Calculated properties

Pt2Ni3B2 (C2/m) was studied in PBEsol, where its density of electronic states g(E) within roughly 0.4 eV on either side of the Fermi level equals 0.609 states/eV per atom.

The v_{C}× defect in tetragonal NbAlC (P4/nmm) (48-atom supercell) was studied in HSE06, where its density of electronic states g(E) within roughly 0.4 eV on either side of the Fermi level equals 0.380 states/eV per atom.

Substitutional vanadium on the Nb site in tetragonal NbFeNi₂ (I4/mmm) (1 out of 9) was studied in r2SCAN+rVV10 (remark: doubtful), where its density of electronic states g(E) within roughly 0.4 eV on either side of the Fermi level equals 0.647 states/eV per atom, its DOS spin polarization near EF equals -42.63 %, its cell spin magnetic moment equals 19.58 μ_B and its largest on-site spin moment equals 2.634 μ_B.

Within HSEsol, the v_{Sn}× defect in tetragonal Ba₅Sn₂Bi (I4/mcm) (32-atom supercell) is found to have a density of electronic states g(E) within roughly 0.4 eV on either side of the Fermi level of 0.490 states/eV per atom.

tetragonal La₂Au₂Al (P4/mbm) was studied in PBEsol, where its density of electronic states g(E) within roughly 0.4 eV on either side of the Fermi level equals 0.721 states/eV per atom.

The Si_{Fe} defect in L12 Fe₃Ge (1 out of 24) was studied in rMS-RPBEl, where its density of electronic states g(E) within roughly 0.4 eV on either side of the Fermi level equals 0.666 states/eV per atom, its DOS spin polarization near EF equals -25.34 %, its cell spin magnetic moment equals 48.09 μ_B and its largest on-site spin moment equals 2.580 μ_B.

ThSiSe (I4/mmm) was studied in PBEsol (remark: doubtful), where its density of electronic states g(E) within roughly 0.4 eV on either side of the Fermi level equals 0.212 states/eV per atom.

monoclinic CaAg₂IrF₈ (P2/m) was studied in r2SCAN, where its density of electronic states g(E) within roughly 0.4 eV on either side of the Fermi level equals 0.352 states/eV per atom, its DOS spin polarization near EF equals -49.95 % and its largest on-site spin moment equals 0.431 μ_B.

Within HSE06, the Al_{Sb} defect in rhombohedral antimony (R3̄m) (1 out of 32) is found to have a density of electronic states g(E) within roughly 0.4 eV on either side of the Fermi level of 0.160 states/eV per atom.

Within HSEsol, the Ca_{La}× defect in tetragonal CaLaSe₂ (P4/mmm) (32-atom supercell) is found to have a density of electronic states g(E) within roughly 0.4 eV on either side of the Fermi level of 0.258 states/eV per atom.

trigonal Hf₆NO (P3̄1c) was studied in HSE06, where its density of electronic states g(E) within roughly 0.4 eV on either side of the Fermi level equals 0.369 states/eV per atom.

The Oᵢ× defect in cubic YIn₇ (Fm3̄m) (32-atom supercell) was studied in HSE06, where its density of electronic states g(E) within roughly 0.4 eV on either side of the Fermi level equals 0.420 states/eV per atom.

TiNbNi2Si4 (P4mm) was studied in TM, where its density of electronic states g(E) within roughly 0.4 eV on either side of the Fermi level equals 0.652 states/eV per atom.

Within r2SCAN+D3(BJ)-ATM, rhombohedral In₃Se₂ (R3̄m) is found to have a density of electronic states g(E) within roughly 0.4 eV on either side of the Fermi level of 0.255 states/eV per atom.

Within PBEsol, the Mg_{In} defect (site 1 of 3) in hexagonal Pt₃In₂ (P6₃/mmc) (1 out of 16) is found to have a density of electronic states g(E) within roughly 0.4 eV on either side of the Fermi level of 0.267 states/eV per atom.

Within HSE06, the v_{Al}× defect (13-fold site) in tetragonal TiNi₂Al₅ (I4/mmm) (32-atom supercell) is found to have a density of electronic states g(E) within roughly 0.4 eV on either side of the Fermi level of 0.314 states/eV per atom.

Ag4Co3IrTe8 (R-3m) was studied in r2SCAN, where its density of electronic states g(E) within roughly 0.4 eV on either side of the Fermi level equals 0.277 states/eV per atom.

triclinic Sc₆Ge₂PS₃ (P1̄) was studied in HISS, where its density of electronic states g(E) within roughly 0.4 eV on either side of the Fermi level equals 0.165 states/eV per atom.

The As_{Te} defect (next to 5 Pb and 1 Sn) in monoclinic Pb₃Sn₂HgTe₆ (Pm) (1 out of 12) was studied in r2SCAN (remark: doubtful: the cells may differ in a second way, such as a distortion that only some of them made, so their differences needn't come from the stated change), where its density of electronic states g(E) within roughly 0.4 eV on either side of the Fermi level equals 0.288 states/eV per atom.

Within mTASK, the v_{La}× defect (next to 5 Ga and 2 Rh) in orthorhombic La₄RhGa₃ (Pmm2) (32-atom supercell) is found to have a density of electronic states g(E) within roughly 0.4 eV on either side of the Fermi level of 0.684 states/eV per atom.

monoclinic HfMoPt₄Si₆ (Pm) was studied in OFR2, where its density of electronic states g(E) within roughly 0.4 eV on either side of the Fermi level equals 0.280 states/eV per atom.

tetragonal HfTi₂Ge₂ (P4/mbm) was studied in HISS, where its density of electronic states g(E) within roughly 0.4 eV on either side of the Fermi level equals 0.508 states/eV per atom.

Within TASK, trigonal Ti₃CAsN (P3̄m1) is found to have a density of electronic states g(E) within roughly 0.4 eV on either side of the Fermi level of 0.330 states/eV per atom.

A neutral W-on-Mo antisite in TaW3MoN5 (P3m1) (40-atom cell) was studied in r2SCAN+D3(BJ)-ATM (remark: doubtful: the cells may differ in a second way, such as a distortion that only some of them made, so their differences needn't come from the stated change), where its density of electronic states g(E) within roughly 0.4 eV on either side of the Fermi level equals 0.416 states/eV per atom.